crystal	system	functional	remark	result
CH$_3$OH adsorbed on C$_2$H$_5$-precovered Ru(10-15) with 5.9 C$_2$H$_5$ per nm²	slab cell with a surface area of 1.35 nm²	rev-vdW-DF2	the layer has a lower arrangement that the search missed; the search may have missed a lower arrangement of the layer	sum of net atomic Bader charges over the adsorbate -0.03 e; ΔWF on adsorption -0.31 eV; largest harmonic frequency of the adsorbed species 3180 cm-1
non-crystalline In–Ga–Zn oxide with [In]:[Ga]:[Zn] = 3:1:1	O atom (bonded to 2 In and 1 Ga at 1.92 to 2.17 Å), no defects, quench #5	r²SCAN	such values missed their lab check; a learned potential made the glass	C_Q (e²qQ/h) of ¹⁷O 5.98 MHz; electric field gradient asymmetry parameter 0.52
InGaZnO$_4$ in the amorphous state	reaction Zn-O + H2S → Zn-SH + H-O of one molecule with one Zn-O bond, typical-bond average, N = 3	PBE0-D3(BJ) on r²SCAN+rVV10 geometries	the same calculation in r2SCAN+rVV10 missed its lab check on reaction energies; a learned potential made the glass; the search is unsure in glasses with a metal; many such bonds gave no path; at some sites it includes a lasting rearrangement of the glass	E(product) − E(empty glass) − E(free molecule) 1.42 eV
Si(100)-(2×1) with 0.5 ML NH$_2$ and 0.5 ML H (one of each on every dimer, NH$_2$ all on one side of the row)	band of the antisymmetric N-H stretch of NH2 bonded to Hf and Si (one mode per cell) at the reacting site after the step N-H* + Hf(NEtMe)4 → N-Hf(NEtMe)3* + HNEtMe, 1.2 nm² per periodic cell	PBEsol	not checked against measurements; the product may have lower forms	IR intensity per cell with the field normal to the surface 0.0 km/mol
ZrCl$_4$ on fluorinated α-Al$_2$O$_3$(0001), terminal F density 5.1 nm⁻², bridging F density 5.1 nm⁻²	adsorbed as the whole molecule, 0.73 per square nanometre	r²SCAN+rVV10	-	adsorbate charge state from Bader charge analysis (net charge, electron gain negative) 0.03 e; adsorption-induced vacuum level shift -0.64 eV
monoclinic gallium(III) oxide	Fe-Be pair (Fe$_\text{Ga}$–Be$_\text{Ga}$), charge +1, at a 4-fold site of Ga and a 6-fold site of Ga, C1 symmetry, local vibrational mode: the highest of 2	r²SCAN	-	mode kinetic energy fraction on the defect Be 0.69; fractional contribution to the mode's kinetic energy from the larger contributor of 2 oxygen atoms 1.57 Å from the defect's beryllium 0.14; KE(O)/KE(mode) for O at 1.57 Å from defect Be (lower ratio of 2 such atoms) 0.13
4H-silicon carbide	Ti-C pair (Ti$_\text{Si}$–C$_\text{Si}$), 4H polytype, charge -1, spin 1/2, on the quasi-cubic site of Si and the quasi-cubic site of Si, about C1 symmetry, nucleus: Si with 4 C at 1.83 to 1.90 Å, 3.16 Å from the atom with the most spin	r²SCAN on HSE06 geometries	the isotropic part lacks core polarization	²⁹Si Fermi contact term -47.1 MHz; ²⁹Si anisotropic hyperfine parameter b (with A∥ = a + 2b) -2.23 MHz
non-crystalline In–Ga–Zn oxide with [In]:[Ga]:[Zn] = 1:1:2	Zn atom (bonded to 4 O; 3.86 Å from the defect) at an O vacancy (charge +2; the missing O was bonded to 1 Ga and 3 Zn; nearest metals Zn at 2.1 Å, Zn at 2.3 Å, Ga at 2.9 Å, Zn at 2.9 Å and Zn at 3.4 Å)	r²SCAN	such values missed their lab check; a learned potential made the glass	⁶⁷Zn NQCC (C_Q) 34.0 MHz; electric field gradient asymmetry parameter 0.35